Simulation summary

compound	symmetry	case	method	remark	formation energy per atom [eV per atom]	lab value
AgZnSi	P-6m2	-	PBE	-	0.25	-
EuInF₅	#19	-	PBE+U	-	-3.39	-
PbSi₃C₂Ge₂	#156	-	PBEsol	doubtful: it includes the strain energy of another functional's geometry	0.17	-
hexagonal Ni2In	P63/mmc	-	LAK	doubtful: it includes the strain energy of another functional's geometry	0.08	-
InAlS₃	#8	-	rSCAN	doubtful: it includes the strain energy of another functional's geometry	-0.94	-
ordered Cd₀.₅Hg₀.₅S	#123	-	PBE	-	-0.24	-
germanium diselenide (GeSe₂)	-	2D slab	LDA	-	-0.09	-
SnZrWS₆	#156	-	rev-vdW-DF2	-	-0.89	-
HfTiN2	C2/m	-	PBEsol	-	-1.87	-
In₆Sn	#12	-	PBE	doubtful: it includes the strain energy of another functional's geometry	0.03	-
InGaSTe	#6	-	PET-OMat-S (machine-learned potential)	-	-0.39	-
titanium aluminide (TiAl)	#10	-	r2SCAN	-	-0.37	TiAl (L10 (γ), P4/mmm): formation enthalpy = -75.3 kJ/mol (298 K)
NaTlSb₂Te₄	#12	-	PBEsol	-	-0.32	-
ordered AlP₀.₅As₀.₅	#160	-	PBEsol	-	-0.50	-
CuZr	#8	-	MACE-MPA-0 (machine-learned potential)	-	-0.14	-
titanium trialuminide (TiAl₃)	#12	-	LAK	doubtful: it includes the strain energy of another functional's geometry	-0.16	TiAl3 (γ, I4/mmm): formation enthalpy = -142.3 kJ/mol, or -0.3687 eV/atom
PbSiC₂	#115	-	PBEsol	-	0.73	-
Co3Ni2Si10	C2/m	-	PET-OMat-S (machine-learned potential)	-	-0.43	-
K₂Y₂V₃O₁₀	#139	-	PBE+U	-	-2.83	-
IrC	Pnma	-	LAK	doubtful: it includes the strain energy of another functional's geometry	0.75	-
SbGaSeTe₂	#160	-	PET-OMAD-S (machine-learned potential)	doubtful: it includes the strain energy of another functional's geometry	-0.20	-
Sr₂ZrTiO₆	#123	-	r2SCAN	doubtful: it includes the strain energy of another functional's geometry	-3.51	-
Hf₆Co₁₅Ni₈	#225	-	PBE	-	-0.29	-
lutetium tetraboride (LuB₄)	#127	-	r2SCAN	-	-0.60	-
CrBr2	P-3m1	-	PET-OMat-S (machine-learned potential)	doubtful: it includes the strain energy of another functional's geometry	-0.73	CrBr2 (monoclinic, C2/m): formation enthalpy = -302.1 kJ/mol (298 K)
PbFe₂TiO₆	#146	-	TPSS	doubtful: it includes the strain energy of another functional's geometry	-1.72	-
ScFeRh	#74	-	PET-OMat-S (machine-learned potential)	-	-0.52	-
Au₂CuSn	#187	-	PBE	-	0.01	-
ZrMoPCl	#25	-	r2SCAN	doubtful: it includes the strain energy of another functional's geometry	-0.76	-
Zr₃Si₃N₈	#6	-	PBE	doubtful: it includes the strain energy of another functional's geometry	-1.01	-
AuBiOSe	#160	-	r2SCAN	doubtful: it includes the strain energy of another functional's geometry	-0.26	-
CoAgSi₂	#31	-	PBE	-	0.03	-